First-principles data

Compound & Space group & System & Functional & Remark & Result \\
\hline
decomposition of adsorbed C$_{6}$H$_{6}$ to an adsorbed CCHCHCHCHCH ring and an adsorbed hydrogen atom on Co(0001) & - & - & optB88-vdW//rev-vdW-DF2 & not checked against measurements & surface reaction energy ΔE, each adsorbate in its own cell 0.61 eV \\
hydroxylated α-cristobalite SiO$_{2}$(101) (single silanols, 4.9 OH/nm²) & - & C atom (in CH3Al; bonded to 3 H and Al) of the adsorbed product of the step O-AlMe2* + H → O-AlMe* + CH4 (earlier: AlMe3 monomer binds at O-H and loses Me as CH4), areal coverage of 0.61 per square nanometer & r2SCAN+rVV10 & the product may have lower forms & minimum C–H bond length 1.09 Å; maximum C–H bond length 1.10 Å; internuclear distance of the carbon-aluminum bond 1.97 Å; height z (z = 0 at the top heavy atom of the adsorbate-free surface) 1.8 Å \\
reaction intermediate on the gas-phase addition pathway from WO$_{2}$Cl$_{2}$ and HCHO to W(HCOO)(OH)Cl$_{2}$ & - & singlet, whose only reacting bonds are the old H-C and the new C-O & PBE0-D3(BJ)//ωB97X-D3(BJ) & not checked against measurements; strong spin-orbit coupling is left out & H$_{rel}$ (298 K, separated reactants as zero) -44.4 kJ mol⁻¹ \\
hydroxylated (-111) face of monoclinic-phase HfO$_{2}$ bearing 2.3 terminal and 2.3 bridging OH groups per square nanometer & - & surface Hf atom (bonded to 6 O, and to O of the adsorbate; 1.8 Å below the adsorbate-free surface's top heavy atom; one of 2 alike) beside the adsorbed product of the step O-H* + SiPh(OMe)3 → O-SiPh(OMe)2* + MeOH, areal coverage of 0.76 per square nanometer & r2SCAN ΔSCF on r2SCAN+rVV10 geometries & its lab check passed, but had no case like this; its calibration, in a metal, may not carry over; the product may have lower forms; less sure for a transition metal in a compound & Hf 4f7/2 XPS binding energy referred to the vacuum level of the surface before adsorption and calibrated to a single measured peak 21.38 eV \\
wurtzite AlN & - & Al-site Ru (Ru$_{Al}$), spin-polarized, total moment 1 μB at charge state 0 and 2 μB at charge state -1 & r2SCAN meta-GGA & the spin is unsure; this method missed its lab check & (0/−1) thermodynamic transition level above the valence band edge 3.04 eV; (0/−1) thermodynamic transition level below the conduction band edge 1.87 eV \\
amorphous Si$_{3}$N$_{4}$ film surface with NH$_{2}$ and NH site densities of 4.3 and 4.3 nm⁻², respectively & - & reaction N-H* + Hf(OiPr)4 → N-Hf(OiPr)3* + iPrOH (Hf(OiPr)4 = tetraisopropoxohafnium) at a full inhibitor layer of acetic acid (bound by AcOH + NH2* → C2H3O2* + NH3; 4.3 per nm²), 1.16 nm² surface unit cell, gas-phase pressure of 10 Pa & transition-state theory on r2SCAN+rVV10 & not checked against measurements; crowded by its periodic images; its edge-sharing tetrahedra may be unusually reactive; one patch of a glass that a learned potential made; the slab has a lower form; with estimated vibrations & log₁₀ of the net reaction rate per surface site (s⁻¹) at 150 °C, side reactions ignored -12.5; log₁₀ of the net reaction rate per surface site (s⁻¹) at 250 °C, side reactions ignored -11.4; log₁₀ of the net reaction rate per surface site (s⁻¹) at 350 °C, side reactions ignored -10.7 \\
interstitial Al in amorphous AlN & - & mean of per-cell minimum-energy sites & HSE06 on r2SCAN geometries & not checked against measurements; a learned potential made the glass; an electronic state is unsure; a charge between them is left out, as it didn't stay on the guest & (+3/+1) thermodynamic transition level above the valence band edge 1.93 eV \\
SiClF$_{2}$* → SiF$_{2}$* + Cl* on C49 TiSi$_{2}$(021) (Si-terminated, a < c < b setting) & - & - & optB88-vdW//rev-vdW-DF2 & not checked against measurements & surface reaction energy ΔE, each adsorbate in its own cell -0.37 eV \\
uncovered (111) face of rhodium & - & surface Rh atom (bonded to 9 Rh, and to 2 C of the adsorbate; 0.2 Å above the adsorbate-free surface's top heavy atom; one of 2 alike) beside reacted MgCp2 (split into C5H5Mg (on Rh) and C5H5 (on Rh)), areal coverage of 1.01 per square nanometer & r2SCAN ΔSCF on r2SCAN+rVV10 geometries & its lab check passed, but had no case like this; other products may be lower & binding energy E$_{b}$ of the rhodium 3d5/2 level with respect to the Fermi energy after calibration to one experimental line 307.15 eV; Rh 3d5/2 relative binding energy (substrate line set to zero) -0.07 eV; Rh 3d5/2 BE shift from the substrate line (initial-state part only) -0.32 eV; final-state relaxation term in BE(Rh 3d5/2) − BE(substrate Rh 3d5/2) 0.25 eV \\
C & Fd-3m & recoiling C atom, bonded to 4 C, 184-atom cell at 0 K, kicked along [-1 -0.32 -0.49], 54° from pointing at a bonded neighbour, on a line that passes 0.4 Å from the C atom 2.9 Å ahead, one trajectory after a recoil of 42.8 eV & r2SCAN molecular dynamics & - & displacement of the primary knock-on atom from its lattice site at 24.88 fs 2.87 Å; displacement of the primary knock-on atom from its lattice site at 36.68 fs 3.32 Å; displacement of the primary knock-on atom from its lattice site at 53.62 fs 3.06 Å; displacement of the primary knock-on atom from its lattice site at 81.84 fs 2.94 Å; displacement of the primary knock-on atom from its lattice site at 120.42 fs 3.09 Å \\
W(110)/amorphous Al$_{2}$O$_{3}$/W(110) with an excess of 6.2 O atoms nm⁻² & - & mean line of the regular Al atoms 3 to 5.5 Å from the metal in the amorphous Al2O3 in a stack & PBEsol ΔSCF on r2SCAN geometries & one small model of the interface; the stack has a lower, rebuilt form; the oxide's binding energies are probably too high & binding energy of the aluminum 2p core level from the Fermi energy, calibrated using one experimental line 75.42 eV \\
polar Pca2_1 HfO$_{2}$(001) slab between the (111) faces of two palladium electrodes shorted together & - & thickness 8 cation planes, fcc-Pd strained in plane to the ferroelectric, atomically sharp interfaces, monodomain, polarization with respect to the cubic fluorite phase & LDA on r2SCAN+rVV10 geometries & the same calculation in r2SCAN+rVV10 missed its lab check; the electrode is strained by up to 5.3%; an electrode reconstructed; includes any change in the interface's bonding & electron barrier change ΔΦ$_{n}$ upon polarization switching (away from the electrode minus toward it) -0.37 eV \\
CH$_{2}$CH$_{2}$CHC/Ir(211) adsorption system & - & - & rev-vdW-DF2 & - & total net Bader charge summed over the adsorbate atoms -0.41 e; work function change upon adsorption at one adsorbate per 1.09 nm² -0.52 eV; highest adsorbate normal-mode frequency (harmonic approximation) 2982 cm-1 \\
Al$_{2}$Cu & No. 140 & Cu-site Cr (Cr$_{Cu}$), chemical potentials bounded by the elemental phases or spontaneous vacancy formation, competing compounds not considered & RPBE on r2SCAN geometries & not checked against measurements & Cr impurity formation energy in the Cu-rich limit, referenced to bulk Cr 0.91 eV; Cr impurity formation energy in the Al-rich limit, referenced to bulk Cr 0.45 eV \\
amorphous form of InGaZnO$_{4}$ & - & O atom (bonded to 2 In, 1 Ga and 1 Zn; 2.73 Å from the defect) at an O vacancy (charge 0; the missing O was bonded to 1 In, 2 Ga and 1 Zn; nearest metals Ga at 1.5 Å, Ga at 1.7 Å, Zn at 2.2 Å, In at 2.4 Å and Ga at 3.5 Å) & r2SCAN meta-GGA & not checked against measurements; a learned potential made the glass; with the core hole its sign may differ & initial-state contribution to the O 1s binding energy shift from the average over O atoms in the defect-free film 0.23 eV; initial-state oxygen 1s core-electron binding energy minus that of the same atom without the defect 0.07 eV \\
(Al, Li) co-doped anatase TiO$_{2}$ (2 Al_Ti + 2 Li_i in 8 f.u.) & - & lowest in energy of the arrangements tried, cell shape and volume relaxed & r2SCAN+rVV10 & this method missed its lab check; these methods wrongly put other TiO2 phases below rutile & energy relative to rutile -66.3 meV per formula unit \\
Cu & No. 225 & free-standing 1.99 nm diameter [110] nanowire, periodic cell of 69 atoms, current parallel to the wire, at 300 K & RPBE on rescaled r2SCAN geometries & not checked against measurements; the k-mesh may miscount a channel & conductance in the ballistic limit 45.6 G₀; area-normalized ballistic conductance 1.07 ×10¹⁵ S/m²; (G$_{bal}$/A)/(G$_{bal}$/A)_bulk 0.960; conductivity ratio σ/σ$_{bulk}$ assuming equal, constant relaxation times 0.816 \\
acetylacetone (enol) adsorbed on a free monolayer of MoS2 & - & undissociated, 0.72 molecules/nm² & RPA@PBEsol//r2SCAN+rVV10 & not checked against measurements & adsorption energy E$_{ads}$ (negative = exothermic) -0.46 eV \\
OH on CsCl-type RuSi(110) with mixed Ru/Si termination & - & simulation cell of 0.97 nm² in the surface plane & optB88-vdW//rev-vdW-DF2 & not checked against measurements; at best metastable in rev-vdW-DF2; lies above a mixture of thinner and denser layers in rev-vdW-DF2 & average formation energy per adsorbed species at 12.3 per square nanometre, relative to H$_{2}$O and H$_{2}$ in the gas phase -0.43 eV \\
zircon (ZrSiO$_{4}$) & - & Zr-site La (La$_{Zr}$), charge-state-specific ground-state geometry & HSE06 hybrid DFT & the supercell may bias an open shell's anisotropy; not checked against measurements & formation energy relative to the unstrained crystal at -1.5% hydrostatic volume strain, defect charge 0 386 meV; formation energy relative to the unstrained crystal at +1.5% hydrostatic volume strain, defect charge 0 -380 meV; change in defect formation energy at -2% biaxial strain in the (001) plane for charge state 0 620 meV; change in defect formation energy at +2% biaxial strain in the (001) plane for charge state 0 -535 meV; ΔE$_{form}$ (-1% strain, uniaxial stress ∥ [100], q = 0, most stable orientation) 127 meV; ΔE$_{form}$ (+1% strain, uniaxial stress ∥ [100], q = 0, most stable orientation) -150 meV \\
interstitial O in amorphous In-Zn oxide (In:Zn = 2:1) & - & at a site where it rests at charge 0 as a peroxide ion, with O bonded to In at 2.18 Å, In at 2.28 Å, In at 2.38 Å, In at 2.59 Å, and O bonded to In at 2.23 Å, In at 2.33 Å, In at 2.49 Å & r2SCAN meta-GGA & a learned potential made the glass; not checked against measurements, and a related check on crystals missed; one site in one model & (0/−2) thermodynamic transition level above the valence band edge 0.26 eV \\
dimerized Si(100) (2×1) with a single Cl chemisorbed on every dimer atom & - & one impact of a neutral 50 eV Ar atom, incident along the normal, aimed at a point 0.1 Å from the highest atom, which is Cl, on a line that passes 0.10 Å from Cl 1.9 Å above the top and 0.67 Å from Si at the top, slab at 0 K, depths below the host's highest atom, negative above it & r2SCAN molecular dynamics & one trajectory, not a mean & projectile KE after 54.7 fs 0.57 eV; projectile KE after 92.1 fs 0.50 eV; projectile KE after 133.7 fs 0.45 eV; projectile KE after 173.9 fs 0.48 eV; projectile KE after 215.9 fs 0.49 eV \\
gas-phase reaction Sn(hfac)2 + H2O → Sn(OH)(hfac) + Hhfac & - & hfac: hexafluoroacetylacetonato & transition-state theory on r2SCAN-D4//PBE0-D3(BJ) & not checked against measurements; the saddle lies below the separated products; the barrier from the reactants' complex may be much higher & lg(k′/s⁻¹) at 200 °C and 100 Pa coreactant partial pressure, pseudo-first-order -1.6; lg(k′/s⁻¹) at 300 °C and 100 Pa coreactant partial pressure, pseudo-first-order -1.0; lg(k′/s⁻¹) at 400 °C and 100 Pa coreactant partial pressure, pseudo-first-order -0.5 \\
Re(0001) with 1.0 Cl per nm² on its terrace & - & etch step *ReCl3 + *Cl → ReCl4(g) (the Re is an adatom, and takes Cl from the terrace), 1.05 nm² cell & rev-vdW-DF2//r2SCAN+rVV10 & not checked against measurements & energy of reaction to the adsorbed products, desorption energy not included 0.53 eV \\
polar orthorhombic (Pca21) Hf0.5Zr0.5O2 with Gd on 3.12% of the cation sites, Sc on 3.12% of the cation sites and compensating vacancies on 1.56% of the O sites & - & stress-free, one quasi-random Hf15Zr15GdScO63 cell, uniform polarization reversal with the polar and spacer layers swapping roles & HSE06 on r2SCAN+rVV10 geometries & the band's highest image may be no saddle; another path to the same state is lower; 4f levels left out & calculated bandgap (at the transition state) 4.99 eV \\
gas-phase reaction HfCpCl3 + cyclo[NHSiH2NHSiH2] → Hf(NHSiH2NHSiH2(cyclo[CHCHCHCHCH]))Cl3 & - & second reactant: a molecular model of a silazane ring of two Si; surface modeled: silicon nitride & ωB97X-D3(BJ) & the new group bends back onto the metal, which a surface may not allow & product Hf-C distance for the bond that was broken 5.26 Å; Mayer bond order (MBO) of the cleaved Hf–C bond in the product 0.00; Hf-N distance in the product (new bond) 2.04 Å; Mayer bond order of the new Hf-N bond in the product 1.06; Si-C distance in the product (new bond) 1.90 Å; Mayer bond order of the new Si-C bond in the product 0.92 \\
0.25 ML O(hcp)/Ru(0001)-(2×2) & - & surface Ru atom (bonded to 9 Ru, and to O of the adsorbate; 1.2 Å below the adsorbate-free surface's top heavy atom) beside intact adsorbed EtCOOH, areal coverage of 0.99 per square nanometer & r2SCAN on r2SCAN+rVV10 geometries & - & Bader charge on Ru in the ground state 0.19 e; Bader charge of Ru with the core hole (hole charge included) -0.12 e \\
Cu$_{4}$Y$_{3}$Si$_{4}$ & No. 71 & r²SCAN geometry, a < b < c setting & LAK & - & ballistic conductance per unit area across the (111) plane 0.291 ×10¹⁵ S/m² \\
In-Ga-Zn oxide (amorphous, 5:1:6 metal atomic ratio) & - & O atom (bonded to 2 In and 1 Zn; 3.41 Å from the defect) at interstitial H (charge -1; as a hydroxyl; nearest metals Zn at 2.3 Å, Zn at 2.4 Å, In at 2.7 Å, In at 2.7 Å and In at 3.1 Å) & LAK on r2SCAN geometries & such values missed their lab check; a learned potential made the glass; metals trap two of the electrons, and in HSE06 such forms are almost never as stable as charge +1; includes a lasting rearrangement of the glass & ¹⁷O NMR quadrupolar coupling parameter C_Q 2.86 MHz \\
amorphous In-Zn oxide (In:Zn = 1:5) & - & Zn atom (bonded to 4 O at 1.93 to 2.01 Å) (the lower in coupling of 2 such), defect-free, quenched sample 1 & HSE06 on r2SCAN geometries & such values missed their lab check; a learned potential made the glass & ⁶⁷Zn C_Q -20.1 MHz \\
hexafluoroacetylacetone (enol) adsorbed on fluorinated α-Al2O3(0001), with 15.3 bridging F per nm² & - & undissociated, 0.73 molecules/nm² & ωB97M-V//r2SCAN+rVV10 & not checked against measurements & adsorption energy E$_{ads}$ (negative = exothermic) -0.56 eV \\
gaseous IrH2F2⁺ & - & triplet, rearranged, cation of: difluorodihydridoiridium & r2SCAN-D4//ωB97X-D3(BJ) & the singlet is spin-contaminated, so the true gap is probably about twice this & electronic energy difference (singlet minus triplet) 0.20 eV \\